Calculated properties

| formula | system | functional | remark | net Si atom uptake per ALD cycle at 200 °C [atoms/nm²] | net Ti atom uptake per ALD cycle at 200 °C [atoms/nm²] |
|---|---|---|---|---|---|
| thermal AB-cycle ALD of Ti5Si3 (A = TiCl4, B = SiH4) on Si/Ti-terminated Ti5Si3(0001) | doses: 10 Pa for 2 s then 100 Pa for 10 s, with 5 s purges | a mean-field microkinetic model on RPBE//rev-vdW-DF2 (worse than guessing on published processes) | this model missed its lab check; some by-products' volatility is assumed; self-limited growth | 0.16 | 0.20 |